1. orthorhombic Pt2CuB (space group Immm, #71): DFT (r2SCAN) mass per unit volume 15.52 g/cc, formation energy with respect to competing phases 5 meV/atom, E_coh per atom 5.59 eV atom⁻¹, D(E_F) 0.25 per eV per atom
2. monoclinic MnTa2(P2O7)3 (space group P2_1/c, #14): r²SCAN+U mass per unit volume 3.82 g/cc, formation energy with respect to competing phases -21 meV/atom
3. monoclinic Bi31ScAs16S32 (space group Pm, #6), no spin: r²SCAN+rVV10 mass per unit volume 7.09 g/cc, E_coh per atom 3.21 eV atom⁻¹
4. monoclinic K2Cd3Te4 (space group Pm, #6): r²SCAN+rVV10 mass per unit volume 4.92 g/cc, formation energy with respect to competing phases 0 meV/atom, E_coh per atom 2.56 eV atom⁻¹ [observed: K2Cd3Te4 (orthorhombic): density = 4.93 g/cm³ (193 K, X-ray density)]
5. monoclinic K4In2O5 (space group P2_1/c, #14): DFT (r2SCAN) mass per unit volume 3.75 g/cc, formation energy with respect to competing phases 90 meV/atom, E_coh per atom 3.61 eV atom⁻¹
6. C15 YbIr2: DFT (r2SCAN) mass per unit volume 17.40 g/cc, D(E_F) 2.16 per eV per atom
7. monoclinic aluminium orthoborate (space group C2/c, #15): r²SCAN+rVV10 mass per unit volume 3.83 g/cc, formation energy with respect to competing phases 51 meV/atom, E_coh per atom 6.66 eV atom⁻¹
8. tetragonal Hf2O3Se (space group P4/nmm, #129): r²SCAN+rVV10 mass per unit volume 10.56 g/cc, formation energy with respect to competing phases 75 meV/atom, E_coh per atom 7.31 eV atom⁻¹
9. Cs2Pb2Ti2O7 (space group P-3m1): DFT (r2SCAN) mass per unit volume 5.32 g/cc, E_coh per atom 5.20 eV atom⁻¹
10. orthorhombic Pd5Zn (space group Cmcm, #63): DFT (r2SCAN) mass per unit volume 11.16 g/cc, formation energy with respect to competing phases 41 meV/atom, E_coh per atom 3.87 eV atom⁻¹, D(E_F) 1.02 per eV per atom
11. Bi2Pt2AuTe4 (space group P-3m1): r²SCAN+rVV10 mass per unit volume 10.88 g/cc, formation energy with respect to competing phases 75 meV/atom, E_coh per atom 3.71 eV atom⁻¹, D(E_F) 0.60 per eV per atom
12. Al2VO4 (space group Pmma): r²SCAN+U mass per unit volume 4.07 g/cc, formation energy with respect to competing phases 13 meV/atom
13. orthorhombic NbGaSi (space group Fdd2, #43): hybrid DFT (HSE06) mass per unit volume 6.83 g/cc, formation energy with respect to competing phases 102 meV/atom
14. triclinic Tl15Sr16AuBr32Cl16 (space group P1, #1): r²SCAN+rVV10 mass per unit volume 4.87 g/cc, formation energy with respect to competing phases 66 meV/atom, E_coh per atom 3.66 eV atom⁻¹
15. monoclinic NiPd2Si3 (space group P2_1/c, #14): DFT (r2SCAN) mass per unit volume 7.12 g/cc, formation energy with respect to competing phases 45 meV/atom, E_coh per atom 4.95 eV atom⁻¹, D(E_F) 0.26 per eV per atom
16. orthorhombic RuNb8O9 (space group Pmmm, #47), no spin: DFT (r2SCAN) mass per unit volume 7.39 g/cc, E_coh per atom 6.69 eV atom⁻¹, D(E_F) 0.419 per eV per atom